DFT results

crystal	space group	theory	hole mass (harmonic mean over directions) [m_e]	shear modulus (Hill average) [GPa]	Young's modulus (Hill average) [GPa]	elastic constant C11 [GPa]	elastic constant C12 [GPa]
SrGaPO	P3m1	PBEsol	0.254	39.85	101.4	146.8	49.30